First-principles data

cubic Dy₂O₃, Cl in an interstitial position (Clᵢ)
functional: DD-RSH-CAM
remark: this charge state isn't settled
distance from the Cl atom to its nearest neighbour, O (charge +3): 1.56 Å
distance from the Cl atom to its nearest neighbour, O (charge +2): 1.64 Å